Simulation summary

| Formula | Symmetry | Method | Remark | Result |
|---|---|---|---|---|
| tetragonal Nb2PtPd | P4/mmm, no. 123 | DFT (PBEsol) | - | elastic constant C33 396.6 GPa; elastic constant C44 146.3 GPa; Drude plasma energy (mean over directions) 6.538 eV; Drude plasma energy (in the basal plane) 6.554 eV; Drude plasma energy (along c) 6.505 eV; resistivity times mean free path, ρλ (mean over directions) 7.899 10⁻¹⁶ Ω m² |
| tetragonal CaY2InC | P4/mmm, no. 123 | DFT (PBEsol) | - | elastic constant C33 116.8 GPa; elastic constant C44 44.36 GPa; Drude plasma energy (mean over directions) 2.494 eV; Drude plasma energy (in the basal plane) 2.620 eV; resistivity times mean free path, ρλ (mean over directions) 20.07 10⁻¹⁶ Ω m²; resistivity times mean free path, ρλ (in the basal plane) 18.34 10⁻¹⁶ Ω m² |
| YLuHgO2 | I4mm | DFT (PBEsol) | - | elastic constant C33 109.6 GPa; elastic constant C44 25.21 GPa; Poisson's ratio (Hill average) 0.302; longitudinal speed of sound in a polycrystal 3.798 km/s; transverse speed of sound in a polycrystal 2.021 km/s; elastic Debye temperature 258.9 K |
| rhombohedral Zr6CSb | R-3, no. 148 | DFT (PBEsol) | - | elastic constant C33 196.3 GPa; elastic constant C44 46.72 GPa; Poisson's ratio (Hill average) 0.300; longitudinal speed of sound in a polycrystal 5.065 km/s; transverse speed of sound in a polycrystal 2.705 km/s; elastic Debye temperature 330.1 K |
| LaPtIn3 | I4mm | BEEF-vdW | - | elastic constant C33 76.93 GPa; elastic constant C44 22.88 GPa; Poisson's ratio (Hill average) 0.361; longitudinal speed of sound in a polycrystal 3.182 km/s; transverse speed of sound in a polycrystal 1.484 km/s; elastic Debye temperature 168.0 K |
| tetragonal BeAg2TiSe4 | I-4, no. 82 | DFT (PBEsol) | - | elastic constant C33 79.30 GPa; elastic constant C44 12.87 GPa; Poisson's ratio (Hill average) 0.407; longitudinal speed of sound in a polycrystal 3.885 km/s; transverse speed of sound in a polycrystal 1.535 km/s; elastic Debye temperature 183.4 K |
| HfBC | P63/mmc | DFT (PBEsol) | - | elastic constant C33 362.1 GPa; elastic constant C44 176.6 GPa; Drude plasma energy (mean over directions) 7.432 eV; Drude plasma energy (in the basal plane) 7.129 eV; Drude plasma energy (along c) 8.004 eV; resistivity times mean free path, ρλ (mean over directions) 6.885 10⁻¹⁶ Ω m² |
| rhombohedral WV2C2 | R-3m, no. 166 | DFT (PBEsol) | - | elastic constant C33 440.2 GPa; elastic constant C44 110.7 GPa; Poisson's ratio (Hill average) 0.277; longitudinal speed of sound in a polycrystal 6.825 km/s; transverse speed of sound in a polycrystal 3.789 km/s; elastic Debye temperature 572.9 K |
| tetragonal MgZn2WN4 | I-42m, no. 121 | DFT (PBEsol) | - | elastic constant C33 190.3 GPa; elastic constant C44 80.51 GPa; Poisson's ratio (Hill average) 0.318; longitudinal speed of sound in a polycrystal 5.918 km/s; transverse speed of sound in a polycrystal 3.060 km/s; elastic Debye temperature 442.1 K |
| trigonal Zr2PtS4Se2 | P3m1, no. 156 | rVV10 | - | elastic constant C33 41.09 GPa; elastic constant C44 12.35 GPa; Poisson's ratio (Hill average) 0.244 |
| tetragonal Ag3BiTe4 | I-42m, no. 121 | DFT (PBEsol) | - | elastic constant C33 52.67 GPa; elastic constant C44 12.55 GPa; Poisson's ratio (Hill average) 0.411; longitudinal speed of sound in a polycrystal 2.969 km/s; transverse speed of sound in a polycrystal 1.157 km/s; elastic Debye temperature 122.1 K |
| tetragonal ordered Cs0.5Rb0.5CaAs0.5Sb0.5 | P4mm, no. 99 | DFT (LDA) | - | elastic constant C33 36.66 GPa; elastic constant C44 6.32 GPa; Poisson's ratio (Hill average) 0.289; longitudinal speed of sound in a polycrystal 3.137 km/s; transverse speed of sound in a polycrystal 1.709 km/s; elastic Debye temperature 171.5 K |
| GaSbNP | P3m1 | DFT (LDA) | - | elastic constant C33 114.4 GPa; elastic constant C44 15.90 GPa; Poisson's ratio (Hill average) 0.338; longitudinal speed of sound in a polycrystal 4.370 km/s; transverse speed of sound in a polycrystal 2.163 km/s; elastic Debye temperature 273.3 K |
| tetragonal Y2CoCuC | P4/mmm, no. 123 | DFT (PBEsol) | - | elastic constant C33 363.1 GPa; elastic constant C44 37.34 GPa; Drude plasma energy (mean over directions) 3.990 eV; Drude plasma energy (in the basal plane) 3.560 eV; Drude plasma energy (along c) 4.735 eV; resistivity times mean free path, ρλ (mean over directions) 15.56 10⁻¹⁶ Ω m² |
| Rb3AuC4N4 | R3c | hybrid DFT (HSE06) | doubtful: the cell isn't fully relaxed | elastic constant C33 25.78 GPa; elastic constant C44 4.47 GPa; Poisson's ratio (Hill average) 0.351; longitudinal speed of sound in a polycrystal 2.459 km/s; transverse speed of sound in a polycrystal 1.180 km/s; elastic Debye temperature 138.1 K |
| rhombohedral Al3PO7 | R3m, no. 160 | DFT (PBEsol) | - | elastic constant C33 324.7 GPa; elastic constant C44 88.81 GPa; Poisson's ratio (Hill average) 0.287; longitudinal speed of sound in a polycrystal 9.439 km/s; transverse speed of sound in a polycrystal 5.156 km/s; elastic Debye temperature 789.4 K |